Simulation summary

gaseous As(NH2)2⁻ (singlet, anion of: diamidoarsenic) was studied in ωB97X-D3(BJ), where its zero-point vibrational energy equals 1.391 eV, its lowest harmonic frequency equals 228 cm-1 and its highest harmonic vibrational frequency equals 3593 cm-1.
Within ωB97M-V//ωB97X-D3(BJ), gaseous Zr(NMe2)(OH)3 (name: (dimethylamido)trihydroxozirconium) is found to have a N 2p character of the vertically ionized orbital of 67 %, a H 1s character of the vertically ionized orbital of 17 %, a Zr 4d character of the vertically ionized orbital of 7 % and an rms radius of the hole orbital for vertical ionization of 1.6 Å.
β-Si3N4(0001) with 6.0 NH2 and 6.0 NH per nm², after adsorbing 1.3 HF per nm² (1.50 nm² cell) was studied in rev-vdW-DF2//r2SCAN+rVV10, where its modification-induced vacuum level shift, measured against the potential deep inside the slab equals 0.44 eV.
AlH2F on Ir(111) was studied in r2SCAN+rVV10//rev-vdW-DF2 (remark: the same calculation in rev-vdW-DF2 missed its lab check on binding energies; a bond is so stretched that an adsorbate may be little more than its pieces), where its adsorption free energy in the harmonic approximation at 200 °C and 10 Pa equals -3.41 eV, its adsorption free energy in the harmonic approximation at 300 °C and 10 Pa equals -3.16 eV and its adsorption free energy in the harmonic approximation at 400 °C and 10 Pa equals -2.91 eV.
Within r2SCAN on r2SCAN+rVV10 geometries, a free-standing (001) film of 6 cation layers cut from tetragonal (P42/nmc) HfO2 (indexed on a 3.6 × 3.6 × 5.2 Å cell, with 1 NH3 taken up on each face per 25 Å² cell) (remark: not checked against measurements) is found to have an E(parent bulk) − E(monoclinic P21/c bulk) of 147.5 meV per cation.
the adatom in the W/bcc-W(321) system (ideal, unreconstructed surface) was studied in RPBE + transition-state theory with r2SCAN vibrations (remark: the same calculation in r2SCAN missed its lab check; a lower path may exist), where its base-10 logarithm of the defect diffusion coefficient (cm²/s) across [-111] at 300 °C equals -20.1, its log10 δD_s (cm³/s) at 100 °C, ⊥ [-111] equals -47.5, its log10 δD_s (cm³/s) at 300 °C, ⊥ [-111] equals -34.0 and its log10 δD_s (cm³/s) at 400 °C, ⊥ [-111] equals -30.2.
Within r2SCAN on PBEsol geometries, V on Mo's site at the 1/2⟨111⟩ 71° mixed dislocation in Mo (space group Im-3m) (Burgers vector 1/2⟨111⟩, line along ⟨111⟩, glide plane (110), one defect per 8.1 Å of line) (remark: this method missed its lab check in other metals) is found to have an Eb to the dislocation, positive if attractive of 0.33 eV.
Within r2SCAN, a near-interface H_i at the GaN(0001)/Al2O3 interface (interface 2: amorphous Al2O3 on the (000-1) N-terminated face of GaN, site 2.0 Å into the Al2O3, bonded to 1 O at q = +1, to 2 Al at q = -1) (remark: one site in one model; its depth differs with its charge; the same calculation in HSE06 missed its lab check) is found to have an effective correlation energy U_eff at charge state 0 of -2.86 eV.
Within r2SCAN+rVV10, the etch step *RuO3 + *Cl → RuO3Cl(g) (the Ru is an adatom, and takes Cl from the terrace) on Ru(0001) with a terrace Cl coverage of 4.0 nm⁻² (in-plane supercell area: 1.01 nm2) (remark: not checked against measurements; a higher saddle may lie on the way; a lower path may exist; the open-shell product is less sure) is found to have an overall barrier including desorption (largest rise from any state to a later one) of 6.61 eV.
a 5-layer stack of MoS2 in AbA CaC BcB AbA BaB stacking (site order: bottom to top, uppercase = anion) was studied in rev-vdW-DF2 (remark: not checked against measurements), where its ΔV (electrostatic potential averaged over atomic sites, layer 2 − layer 1, counted from the bottom) equals 71.4 mV, its ΔV (electrostatic potential averaged over atomic sites, layer 3 − layer 2, counted from the bottom) equals 63.2 mV, its ΔV (electrostatic potential averaged over atomic sites, layer 4 − layer 3, counted from the bottom) equals 61.5 mV and its ΔV (electrostatic potential averaged over atomic sites, layer 5 − layer 4, counted from the bottom) equals -9.0 mV.
Within ωB97X-D3(BJ), the reactant complex of the gas-phase abstraction Ru(CH2CHCHCH2)(PhEt) + H → Ru(cyclo[C(CHCH3)CHCHCHCHCH])(CH2CHCHCH2) + H2 (doublet; PhEt: ethylbenzene) is found to have an entropy relative to the separated reactants at 298 K and 1 bar of -95.5 J/(mol K), a length of the additional Ru-H bond between the two reactants of 1.62 Å, an order of the additional ruthenium-hydrogen bond between the two reacting species from Mayer analysis of 0.82, a Hirshfeld partial charge summed over the first reactant's atoms of 0.11 e and a net unpaired spin population on the atoms from the first reactant of 0.91.
Within DD-RSH-CAM, a Ga_Y center in YAG (YAG) (space group Ia-3d, cubic) is found to have a 300 K emission peak width (FWHM) for capture of a CBM electron by the +1 charge state of 0.82 eV.
Within BEEF-vdW on rescaled rev-vdW-DF2 geometries, C in place of one Rh atom 2.3 Å below the Al/Rh-terminated RhAl(110) surface (C relaxes off the site) (remark: the same calculation in rev-vdW-DF2 missed its lab check on pure metals; metastable, as the impurity lies over 1 eV lower away from the site) is found to have a ΔE_sub for C replacing Rh, with μ(C) = E(CH4, gas) − 2 E(H2, gas) and μ(Rh) = E(solid Rh) per atom of 6.30 eV and a segregation energy ΔE_seg referenced to a like site 4.3 Å beneath the surface (negative values favour this site) of -0.37 eV.
Within HSE06 (partly with r2SCAN force constants) + T-matrix and Boltzmann transport, a Sb_B center in cubic boron phosphide (defect charge +1, spin moment 1 μB, 1×10²⁰ defects per cm³, phonon-electron scattering not included) (remark: the same calculation in r2SCAN missed its lab check on dopants that give free carriers; leaves out scattering by the defect's spin or reorientation; from a small supercell, whose images affect the defect strongly) is found to have a 300 K lattice thermal conductivity with phonon MFPs boundary-limited to 20 nm of 27.2 W m⁻¹ K⁻¹, a 300 K lattice thermal conductivity with phonon MFPs boundary-limited to 100 nm of 59.6 W m⁻¹ K⁻¹ and a 300 K lattice thermal conductivity with phonon MFPs boundary-limited to 1000 nm of 93.3 W m⁻¹ K⁻¹.
Within scalar-relativistic r2SCAN, an isolated neutral Sb–Sb atom pair (lowest-energy electronic state found) is found to have a HOMO level at 0.8 Å separation of -3.13 eV, a HOMO level at 0.9 Å separation of -2.57 eV, a HOMO level at 1 Å separation of -2.82 eV, a HOMO level at 1.1 Å separation of -3.28 eV, a HOMO level at 1.2 Å separation of -3.73 eV and a HOMO level at 1.3 Å separation of -4.10 eV.
Within transition-state theory on HSE06-D3(BJ)//r2SCAN+rVV10, the reaction SiHCl3(g) → SiHCl2* + Cl* (dissociative adsorption) at two neighbouring atoms of a step's edge (bare Si and bare Si) on otherwise hydrogen-covered silicon (001)-(2×1) surface with SB steps in the nonrebonded configuration (4.73 nm² simulation cell) (remark: r2SCAN+rVV10 missed its lab check on barriers; a higher saddle may lie on the way; a spin crossing wasn't calculated) is found to have a lg(r/s⁻¹) per free surface site, gas → TS, 1 Torr, 400 °C of 0.6, a lg(r/s⁻¹) per free surface site, gas → TS, 1 Torr, 600 °C of 0.7, a lg(r/s⁻¹) per free surface site, gas → TS, 1 Torr, 800 °C of 0.9, a lg(r/s⁻¹) per free surface site, gas → TS, 1 Torr, 1000 °C of 1.0, a lg(k/s⁻¹), adsorbed state → TS, at 400 °C of 7.6 and a lg(k/s⁻¹), adsorbed state → TS, at 600 °C of 8.6.
polar Pca2₁ HfO2 containing Sb on 18.8% of cation sites together with compensating O-site vacancies on 4.69% of O sites (unstressed, one Hf26Sb6O61 special quasi-random structure, single-domain, long axis labelled 1, positive 3 along the polarization relative to the fluorite parent phase) was studied in PBEsol (remark: not checked against measurements), where its e33 equals -1.18 C/m², its e31 equals -1.93 C/m², its e32 equals -1.46 C/m², its e15 equals -0.54 C/m² and its e24 equals 0.42 C/m².
Within HSE06 on r2SCAN geometries, an O atom (bonded to 1 Ga and 2 Zn; 3.42 Å from the defect) at an O vacancy (charge 0; the missing O was bonded to 1 Ga and 3 Zn; nearest metals Ga at 1.6 Å, Zn at 1.8 Å, Zn at 2.5 Å, Zn at 2.7 Å and Ga at 3.6 Å) in amorphous Ga-Zn-O with Ga:Zn = 1:1 (remark: such values missed their lab check; a learned potential made the glass; the sign means little, as η is near 1) is found to have a nuclear quadrupole coupling constant C_Q of ¹⁷O of -3.65 MHz.
Within r2SCAN, the fcc Au Σ11[1-10](441)/(-2-25) ATGB (remark: not checked against measurements; a lower structure may exist; the work of separation may be too high; may not be converged; may depend on the cell's size) is found to have an interfacial work of separation of 1.71 J/m².
the gas-phase reaction BMe2I → BMe2 + I was studied in ωB97M-V//PBE0-D3(BJ) (remark: not checked against measurements), where its ΔH_diss(298 K) of the bond equals 352.3 kJ mol⁻¹, its Gibbs free energy change of the reaction at 298 K and 1 bar equals 313 kJ mol⁻¹, its Gibbs free energy change of the reaction at 500 K and 1 bar equals 286 kJ mol⁻¹ and its Gibbs free energy change of the reaction at 700 K and 1 bar equals 258 kJ mol⁻¹.
a (100) superlattice of rutile TiO2 and HfO2 (5 and 1 cation planes in turn, stress-free, space group P2, the ideal rutile cell's axes) was studied in PBEsol on r2SCAN+rVV10 geometries (remark: not checked against measurements; the rutile cell can't hold a distortion that may lower it), where its site-averaged aa component of the Ti Born effective charge tensor equals 5.94 e, its mean Born charge of titanium in the b direction equals 6.23 e, its avg. Ti Born effective charge (BEC, cc component) equals 7.48 e, its site-averaged aa component of the Hf Born effective charge tensor equals 7.14 e, its mean Born charge of hafnium in the b direction equals 5.93 e and its avg. Hf Born effective charge (BEC, cc component) equals 6.11 e.
An In atom (bonded to 6 O; 3.65 Å from the defect) at an O vacancy holding two H (charge 0; as two H on metals; the missing O was bonded to 1 In and 3 Ga; nearest metals Ga at 2.1 Å, Ga at 2.1 Å, In at 2.3 Å, Ga at 2.8 Å and In at 3.5 Å) in amorphous In-Ga-O with In:Ga = 1:5 was studied in HSE06 on r2SCAN geometries (remark: such values missed their lab check, which had only other elements; a learned potential made the glass), where its ¹¹⁵In C_Q equals 191 MHz.
Within HSE06 on r2SCAN geometries, an O atom (bonded to 2 In, 1 Ga and 1 Zn; 3.52 Å from the defect) at interstitial H (charge -1; as H on metal; nearest metals In at 1.8 Å, Zn at 2.1 Å, In at 2.8 Å, Ga at 3.1 Å and Zn at 3.3 Å) in amorphous InGaZnO4 quenched at 270 K/ps (remark: such values missed their lab check; a learned potential made the glass; usually not the lowest form at this charge; includes a lasting rearrangement of the glass) is found to have a nuclear quadrupole coupling constant C_Q of ¹⁷O of 2.72 MHz.
Within LAK on r2SCAN geometries, an O atom (bonded to 1 In, 1 Ga and 1 Zn; 2.96 Å from the defect) at an O vacancy holding one H (charge -1; as H on metal; the missing O was bonded to 1 Ga and 3 Zn; nearest metals Ga at 1.7 Å, Zn at 2.0 Å, Zn at 2.5 Å, Zn at 2.6 Å and Zn at 3.3 Å) in amorphous In-Ga-Zn oxide (In:Ga:Zn = 1:1:4) (remark: such values missed their lab check; a learned potential made the glass; it may ionize in a larger cell; metals trap two of the electrons, and in HSE06 such forms are almost never as stable as charge +1; includes a lasting rearrangement of the glass) is found to have a nuclear quadrupole coupling constant C_Q of ¹⁷O of 4.65 MHz.
As on Hf's site in HfZrO4 (space group P-1) (an ordered alloy) was studied in DD-RSH-CAM (remark: this method missed its lab check), where its transition level (+1/-1) above Ev equals 3.06 eV and its transition level (+1/-1) below Ec equals 3.46 eV.
Within HSE06 ΔSCF on r2SCAN+rVV10 geometries, a surface N atom (bonded to 2 H and 2 Si; donating an H bond to Cl, donating an H bond to N; 2.1 Å below the adsorbate-free surface's top heavy atom) beside reacted HCl (split into Cl (with no bond to the surface) and H (on N)) on amorphous Si2N2O with 1.7 NH2, 3.4 OH and 3.4 NH per nm² (0.85 nm⁻² coverage) (remark: its lab check passed, but had no case like this; one small patch, and a learned potential made the glass; the surface is metastable, as it has a lower form; other products may be lower) is found to have an EB(N 1s) (adsorbate-free surface E_vac = 0, calibrated to one experimental line) of 404.25 eV and a N 1s chemical shift referenced to the substrate's own N 1s line of 1.99 eV.
Within r2SCAN, SnO2 (P42/mnm) doped on the Sn site at an atomic ratio As/(As+Sn) of 4.17% (1.1×10²¹ cm⁻³) (neutral dopants in a periodic supercell, undoped r2SCAN lattice parameters, without SOC) (remark: not checked against measurements) is found to have an unfolded spectral weight at the Fermi level of 67 %, a fraction of the band's weight on arsenic at the Fermi surface of 14 % and a replaced-atom character of the undoped band at the Fermi surface of 2.2 %.
anatase TiO2 with 2 Ga for Ti and 2 Ta for Ti in 8 formula units (lowest arrangement found, stress-free) was studied in HSE06 on r2SCAN+rVV10 geometries (remark: the same calculation in r2SCAN+rVV10 missed its lab check; these methods wrongly put other TiO2 phases below rutile), where its energy difference ΔE relative to the rutile structure equals -62.4 meV per formula unit.
Within ωB97M-V//ωB97X-D3(BJ), the electron-attachment-induced cleavage of vapor-phase SnFBr2 into neutral SnFBr and the atomic bromine anion (remark: not checked against measurements) is found to have a thermochemical reaction threshold ΔE(0 K) of -2.02 eV.
Within HISS, In vacancy with added H near the amorphous Al2O3/amorphous In3GaZn2O8 interface (within non-crystalline In3GaZn2O8, 2.3 Å from interface no. 1) (remark: one site in one model; the passivant doesn't stay bonded at the defect; the defect moves or rebonds away from this site; the same calculation in HSE06 missed its lab check) is found to have a (+2/+1) charge transition level above the VBM of amorphous In3GaZn2O8 of 1.22 eV.
Within HSE06 on r2SCAN+rVV10 geometries, Be-doped monoclinic HfO2 (P21/c) with Be on 3.12% of cation sites and charge-compensating vacancies on 1.56% of O sites (on a (001) polar-phase template at -2% epitaxial strain, in its own energetically favored orientation, one Hf31BeO63 quasirandom configuration) (remark: not checked against measurements) is found to have a calculated Eg (counting any defect levels) of 5.40 eV.
Within ωB97M-V//r2SCAN+rVV10, the reaction H(g) + NH2* → NH* + H2(g) (abstraction by a radical) at a surface Si atom on otherwise H-covered 4H-SiC(0001) (a neighbouring Si bears H, 0.98 nm² cell) (remark: not checked against measurements) is found to have a reaction energy ΔE, separated reactants → separated products of 0.47 eV.